First-principles data

[HSE06 + SOC] Hg3AsS4Cl in P63mc, holes: Seebeck coefficient at 900 K and a carrier concentration of 1e+18 cm⁻³ = 734 uV/K, Seebeck coefficient at 900 K and a carrier concentration of 1e+19 cm⁻³ = 536 uV/K, Seebeck coefficient at 900 K and a carrier concentration of 1e+20 cm⁻³ = 337 uV/K, Seebeck coefficient at 900 K and a carrier concentration of 1e+21 cm⁻³ = 135 uV/K